{"formula": "Zn2SnS4", "sg": "P-42m", "xc": "r2SCAN shifted to the HSE06 gap", "refractive index extrapolated to infinite wavelength": 2.38, "high-frequency relative permittivity": 5.65, "n(589 nm)": 2.54, "double refraction at long wavelengths": 0.034, "Δn at 589 nm": 0.036, "direct absorption edge (α = 1 μm⁻¹) [eV]": 2.40}
{"formula": "HgSnTeO6", "sg": "P-31c", "xc": "r2SCAN shifted to the HSE06 gap", "refractive index extrapolated to infinite wavelength": 2.03, "high-frequency relative permittivity": 4.12, "n(589 nm)": 2.10, "double refraction at long wavelengths": 0.029, "Δn at 589 nm": 0.014, "direct absorption edge (α = 1 μm⁻¹) [eV]": 2.90}
{"formula": "C16H14O2", "sg": "P21", "xc": "r2SCAN+rVV10 shifted to the HSE06 gap", "refractive index extrapolated to infinite wavelength": 1.82, "high-frequency relative permittivity": 3.29, "n(589 nm)": 1.88, "double refraction at long wavelengths": 0.346, "Δn at 589 nm": 0.423, "Abbe no.": 15}
{"formula": "Na2Zn2O3", "sg": "P21/c", "xc": "r2SCAN shifted to the HSE06 gap", "refractive index extrapolated to infinite wavelength": 1.80, "high-frequency relative permittivity": 3.26, "n(589 nm)": 1.88, "double refraction at long wavelengths": 0.040, "Δn at 589 nm": 0.046, "direct absorption edge (α = 1 μm⁻¹) [eV]": 2.77}
{"formula": "C11H14O4", "sg": "P21", "xc": "r2SCAN+rVV10 shifted to the HSE06 gap", "refractive index extrapolated to infinite wavelength": 1.69, "high-frequency relative permittivity": 2.87, "n(589 nm)": 1.72, "double refraction at long wavelengths": 0.086, "Δn at 589 nm": 0.095, "Abbe no.": 35}
{"formula": "C15H12CrN2O2S2", "sg": "P-1", "xc": "r2SCAN+rVV10 shifted to the HSE06 gap", "refractive index extrapolated to infinite wavelength": 1.95, "high-frequency relative permittivity": 3.82, "n(589 nm)": 2.04, "double refraction at long wavelengths": 0.287, "Δn at 589 nm": 0.337, "Abbe no.": 14}
{"formula": "perovskite calcium hafnium oxide", "xc": "r2SCAN shifted to the HSE06 gap", "refractive index extrapolated to infinite wavelength": 1.96, "high-frequency relative permittivity": 3.82, "n(589 nm)": 1.99, "double refraction at long wavelengths": 0.015, "Δn at 589 nm": 0.016, "Abbe no.": 45}
{"formula": "NaLi2TiF8", "sg": "P2/m", "xc": "r2SCAN shifted to the HSE06 gap", "refractive index extrapolated to infinite wavelength": 1.50, "high-frequency relative permittivity": 2.26, "n(589 nm)": 1.52, "double refraction at long wavelengths": 0.143, "Δn at 589 nm": 0.164, "Abbe no.": 37}
{"formula": "AcGeSbO6", "sg": "P-31c", "xc": "r2SCAN shifted to the HSE06 gap", "refractive index extrapolated to infinite wavelength": 1.85, "high-frequency relative permittivity": 3.42, "n(589 nm)": 1.87, "double refraction at long wavelengths": 0.015, "Δn at 589 nm": 0.016, "Abbe no.": 51}
{"formula": "MgMn3F8", "sg": "Pm-3m", "xc": "r2SCAN+U shifted to the HSE06 gap", "refractive index extrapolated to infinite wavelength": 1.52, "high-frequency relative permittivity": 2.30, "n(589 nm)": 1.53, "Abbe no.": 81, "direct absorption edge (α = 1 μm⁻¹) [eV]": 6.74, "calculated optical absorption onset relative to Eg [eV]": 1.26}
{"formula": "ordered PtSe0.25S0.75", "sg": "P-4m2", "xc": "r2SCAN shifted to the HSE06 gap", "refractive index extrapolated to infinite wavelength": 3.32, "high-frequency relative permittivity": 11.0, "n(589 nm)": 3.86, "double refraction at long wavelengths": 0.569, "Δn at 589 nm": 1.016, "direct absorption edge (α = 1 μm⁻¹) [eV]": 1.99}
{"formula": "Ra2H2S", "sg": "P-3m1", "xc": "r2SCAN+rVV10 shifted to the HSE06 gap", "refractive index extrapolated to infinite wavelength": 1.96, "high-frequency relative permittivity": 3.82, "n(589 nm)": 2.03, "double refraction at long wavelengths": 0.017, "Δn at 589 nm": 0.024, "Abbe no.": 17}
{"formula": "C13H9Cl2N5", "sg": "P-1", "xc": "r2SCAN+rVV10 shifted to the HSE06 gap", "refractive index extrapolated to infinite wavelength": 1.83, "high-frequency relative permittivity": 3.35, "n(589 nm)": 1.88, "double refraction at long wavelengths": 0.320, "Δn at 589 nm": 0.356, "Abbe no.": 22}
{"formula": "RbBaSb", "sg": "P63/mmc", "xc": "r2SCAN+rVV10 shifted to the HSE06 gap", "refractive index extrapolated to infinite wavelength": 2.84, "high-frequency relative permittivity": 8.09, "n(589 nm)": 3.38, "double refraction at long wavelengths": 0.010, "Δn at 589 nm": 0.041, "direct absorption edge (α = 1 μm⁻¹) [eV]": 1.29}
{"formula": "Sc3Cu3Bi4", "sg": "I-43d", "xc": "r2SCAN shifted to the HSE06 gap with spin–orbit coupling", "refractive index extrapolated to infinite wavelength": 5.78, "high-frequency relative permittivity": 33.4, "n(589 nm)": 4.37, "direct absorption edge (α = 1 μm⁻¹) [eV]": 0.61, "calculated optical absorption onset relative to Eg [eV]": 0.20, "direct absorption edge (α = 10 μm⁻¹) [eV]": 0.86}
{"formula": "Sn3Bi4", "sg": "P-43m", "xc": "r2SCAN+rVV10 shifted to the HSE06 gap", "refractive index extrapolated to infinite wavelength": 4.92, "high-frequency relative permittivity": 24.2, "n(589 nm)": 4.42, "direct absorption edge (α = 1 μm⁻¹) [eV]": 0.46, "calculated optical absorption onset relative to Eg [eV]": 0.21, "direct absorption edge (α = 10 μm⁻¹) [eV]": 1.21}
{"formula": "CaNi2TeO6", "sg": "R3", "xc": "r2SCAN+U shifted to the HSE06 gap", "refractive index extrapolated to infinite wavelength": 1.96, "high-frequency relative permittivity": 3.84, "n(589 nm)": 2.00, "double refraction at long wavelengths": 0.016, "Δn at 589 nm": 0.016, "Abbe no.": 31}
{"formula": "NiSeS", "sg": "P213", "xc": "r2SCAN shifted to the HSE06 gap", "refractive index extrapolated to infinite wavelength": 3.33, "high-frequency relative permittivity": 11.1, "n(589 nm)": 4.45, "direct absorption edge (α = 1 μm⁻¹) [eV]": 2.04, "calculated optical absorption onset relative to Eg [eV]": 0.10, "direct absorption edge (α = 10 μm⁻¹) [eV]": 2.10}
{"formula": "La7YAl8O24", "sg": "Pm-3m", "xc": "r2SCAN shifted to the HSE06 gap", "refractive index extrapolated to infinite wavelength": 2.03, "high-frequency relative permittivity": 4.13, "n(589 nm)": 2.07, "Abbe no.": 43, "direct absorption edge (α = 1 μm⁻¹) [eV]": 5.76, "calculated optical absorption onset relative to Eg [eV]": 0.97}
{"formula": "KVCl4", "sg": "I-4", "xc": "r2SCAN+U+rVV10 shifted to the HSE06 gap", "refractive index extrapolated to infinite wavelength": 1.73, "high-frequency relative permittivity": 2.98, "n(589 nm)": 1.77, "double refraction at long wavelengths": 0.017, "Δn at 589 nm": 0.019, "Abbe no.": 23}
{"formula": "NaTl(SO4)2", "sg": "C2/m", "xc": "r2SCAN shifted to the HSE06 gap", "refractive index extrapolated to infinite wavelength": 1.70, "high-frequency relative permittivity": 2.90, "n(589 nm)": 1.74, "double refraction at long wavelengths": 0.042, "Δn at 589 nm": 0.052, "Abbe no.": 28}
{"formula": "C10H12O2", "sg": "P-1", "xc": "r2SCAN+rVV10 shifted to the HSE06 gap", "refractive index extrapolated to infinite wavelength": 1.63, "high-frequency relative permittivity": 2.65, "n(589 nm)": 1.65, "double refraction at long wavelengths": 0.161, "Δn at 589 nm": 0.174, "Abbe no.": 47}
{"formula": "CdH2SCl2", "sg": "Cmc21", "xc": "r2SCAN+rVV10 shifted to the HSE06 gap", "refractive index extrapolated to infinite wavelength": 1.85, "high-frequency relative permittivity": 3.41, "n(589 nm)": 1.88, "double refraction at long wavelengths": 0.069, "Δn at 589 nm": 0.073, "Abbe no.": 33}
{"formula": "BaSrCdSbP", "sg": "Cmc21", "xc": "r2SCAN+rVV10 shifted to the HSE06 gap", "refractive index extrapolated to infinite wavelength": 3.07, "high-frequency relative permittivity": 9.42, "n(589 nm)": 3.62, "double refraction at long wavelengths": 0.068, "Δn at 589 nm": 0.201, "direct absorption edge (α = 1 μm⁻¹) [eV]": 1.35}